{"formula": "tetragonal HfO₂", "case": "N_{O} defect, 1 in 16", "experimental value": "undoped HfO2 (phase not stated): band gap = 5.65 eV (indirect)", "xc": "HSE06@PBE", "calculated largest energy gap near the Fermi level [eV]": 3.441, "calculated ε(lowest unoccupied) − ε(highest occupied) [eV]": 1.729, "net spin magnetic moment per cell [Bohr magnetons]": 1, "largest atomic spin magnetic moment [Bohr magnetons]": 0.231}